At the vdW-DF-cx level, orthorhombic ZrRuSi in Pnma (remark: doubtful: it includes the strain energy of another functional's geometry) shows a formation enthalpy of -0.92 eV per atom. At the rSCAN level, greenockite (CdS) (+1% strain applied along the [1-100] axis) shows a hole eff. mass (directional harmonic avg.) of 0.399 m₀. As measured, unstrained CdS (P63mc) has a hole mass of 0.8 m_e (density-of-states). According to PBEsol+D3(BJ), monoclinic Cd2ZnO2Cl2 in C2/m (remark: doubtful: it includes the strain energy of another functional's geometry) has a formation enthalpy of -1.22 eV per atom. At the DFT (PBEsol) level, monoclinic Ba3Ga4Si2 in C2/m shows an electronic density of states near the Fermi level (within about 0.2 eV) of 0.486 states/eV per atom. At the PET-MAD-S 1.6 (machine-learned potential) level, tetragonal Sr2HFBr2 in P-4m2 shows a formation enthalpy of -2.57 eV per atom. At the HSE06+D3(BJ) level, C6H12N2S4 in P-1 (at 1 GPa) (remark: doubtful) shows a conduction-band effective mass of 0.58 m₀. At the HSE06 hybrid DFT level, tetragonal Y6Co4AgAu in I4/mmm shows a magnetic moment per atom of 0.27 μB per atom. At the HLE17 level, rhombohedral WCl6 in R-3 (under an applied pressure of 6 GPa) shows a hole eff. mass (directional harmonic avg.) of 0.820 m₀. At the DFT (PBEsol) level, orthorhombic Ru4Al5Ge in Cmmm shows a mean atomic volume of 13.5 Å³/atom. According to HSE06 hybrid DFT, tetragonal Ti3Ag2 in I4/mmm has a bulk elastic modulus of 118 GPa. According to HSE06 hybrid DFT, trigonal Cd6S2SeTe3 in P3m1 (-1% strain applied along the [0001] axis) has a unit-cell parameter a of 4.443 Å, a unit-cell parameter c of 21.57 Å, a mass per unit volume of 5.407 g cm⁻³, an average nearest-neighbor distance of 2.649 Å, a shortest Se–neighbor distance in the first coordination shell of 2.651 Å and a maximum first-shell Se–neighbour separation r_max of 2.687 Å. According to PET-MAD-S 1.6 (machine-learned potential), tetragonal Pt8Al in I4/mmm has a mean atomic volume of 15.1 Å³/atom. According to rVV10, monoclinic AlGa3Sn4S4 in Pm has a formation enthalpy of -0.43 eV per atom. According to rMS-RPBEl, rhombohedral ZnMn2TiO6 in R3 has a computed bandgap of 1.30 eV. According to DFT (PBEsol), orthorhombic Co2PdSiO4 in Fmm2 has a largest single-site spin moment (m_max) of 2.321 μ_B. At the r2SCAN meta-GGA level, monoclinic Mg2SiO4 in C2/m shows a formation enthalpy of -2.86 eV per atom. When Mg2SiO4 (forsterite, Pnma) is measured, the formation enthalpy is -2174.4 kJ/mol, or -3.2194 eV/atom (298 K, assessed for consistency with phase equilibria). According to SevenNet-l3i5 (machine-learned potential), rhombohedral NbBi6O12 in R-3 has a bulk elastic modulus of 86 GPa. At the MACE-MPA-0 (machine-learned potential) level, tetragonal BaAl2ZrO6 in I-42m shows a mean atomic volume of 11.2 Å³/atom. At the HSE06 hybrid DFT level, Ti3Ga3Al2 in Pmmm shows an elastic-constant Debye temperature TD of 518.8 K. According to SevenNet-l3i5 (machine-learned potential), orthorhombic Ag2Zn5Al in Pbam ((010) plane strained biaxially by +3%) has a mean atomic volume of 16.4 Å³/atom. At the DFT (PBEsol) level, tetragonal SrCaCo4As4 in I422 shows a mean atomic volume of 15.8 Å³/atom. According to mBEEF, orthorhombic HgSbTe2 in Amm2 has a mean atomic volume of 29.0 Å³/atom. According to DFT-LDA, tetragonal CoNi5Al in I4mm (remark: doubtful: it includes the strain energy of another functional's geometry) has a formation enthalpy of -0.13 eV per atom. According to PET-MAD-S 1.6 (machine-learned potential), tetragonal CaAl2S4 in I4/m has a mean atomic volume of 23.7 Å³/atom. According to DFT (PBEsol), monoclinic PbTi3O7 in P21/m (-1.5% strain applied along the [010] axis) has a mean atomic volume of 12.0 Å³/atom. According to r2SCAN meta-GGA, Ba3SrAu2O in Cmme (remark: doubtful: it includes the strain energy of another functional's geometry) has a total-energy difference E − E(ordered Immm) of -2.445 meV/atom. According to HSE06 hybrid DFT, rhombohedral GaAl4P4As in R3m has a computed min. direct gap of 2.749 eV. According to r2SCAN meta-GGA, monoclinic Cu5InF8 in C2/m (remark: doubtful: it relaxed to a cell whose proportions differ from the given one's by over 8%) has a mean atomic volume of 13.7 Å³/atom. According to DFT (PBEsol), Ca2Co2CuO5 in Amm2 has a magnetic moment per atom of 0.34 μB per atom. At the DFT (PBEsol) level, tetragonal Pu2Pt2Ge in P4/mbm (remark: not the ground state) shows a speed of sound (shear waves, polycrystal) of 1.460 km s⁻¹ and an elastic-constant Debye temperature TD of 179.4 K. At the DFT (PBEsol) level, orthorhombic CuHSe in Ama2 shows a mass per unit volume of 5.446 g cm⁻³, an average nearest-neighbor distance of 1.802 Å, a unit-cell parameter a of 5.228 Å, a unit-cell parameter b of 6.096 Å, a unit-cell parameter c of 5.493 Å and a mean bond length between the Cu site and its 12 nearest neighbours of 2.772 Å. According to DFT (PBEsol), CuV3O8 in C2/m (-1% biaxial strain in the (010) plane) (remark: doubtful) has a mean atomic volume of 12.4 Å³/atom.